Ba3Cu2Ga3 [No. 12] by DFT-r2SCAN → N(EF) 0.65 per eV per atom
Mg2ZrIr3 [No. 65] by DFT-r2SCAN → N(EF) 0.25 per eV per atom
Ni2Ru2Ir5 [No. 2] by DFT-r2SCAN → N(EF) 1.05 per eV per atom
Zr5Ga2Si2 [Cmce] by DFT-r2SCAN → N(EF) 0.62 per eV per atom
LaZrNi2 [P4/mmm] by DFT-r2SCAN → N(EF) 0.88 per eV per atom
La2Pt6Sb [C2/m] by DFT-r2SCAN → N(EF) 0.39 per eV per atom
La2Zn5Al [No. 63] by DFT-r2SCAN → N(EF) 0.54 per eV per atom
Gd5Rh3 [P63/mcm] by DFT-r2SCAN → N(EF) 0.59 per eV per atom
Ti4NiAu [No. 123] by DFT-r2SCAN → N(EF) 0.63 per eV per atom
MnHf5N6 [C2/m] by DFT-r2SCAN → N(EF) 0.26 per eV per atom
Y2Pd4Ga3Sn [No. 115] by DFT-r2SCAN → N(EF) 0.52 per eV per atom
SrLa3Fe4O12 [Pm] by r²SCAN+U → N(EF) 0.12 per eV per atom
Y6P2TeSe3 [No. 12] by DFT-r2SCAN → N(EF) 0.28 per eV per atom
Co5Ni [Amm2] by DFT-r2SCAN → N(EF) 0.77 per eV per atom
AgAu5 [No. 8] by DFT-r2SCAN → N(EF) 0.28 per eV per atom
La2Pd4InAs3 [No. 115] by DFT-r2SCAN → N(EF) 0.37 per eV per atom
LaNi2Si [No. 63] by DFT-r2SCAN → N(EF) 0.67 per eV per atom
YCuSn [No. 62] by DFT-r2SCAN → N(EF) 0.30 per eV per atom
Eu3Mn2AmO8 [No. 38] by r²SCAN+U → N(EF) 0.82 per eV per atom
Ce5Ru3Al2 [No. 146] by DFT-r2SCAN → N(EF) 1.15 per eV per atom
Sc4Pd3Ge [No. 166] by DFT-r2SCAN → N(EF) 0.64 per eV per atom
NbV3Mo6 [No. 2] by DFT-r2SCAN → N(EF) 0.59 per eV per atom
ScNiAl4 [Pmma] by DFT-r2SCAN → N(EF) 0.57 per eV per atom
LaAuGa [No. 187] by DFT-r2SCAN → N(EF) 0.45 per eV per atom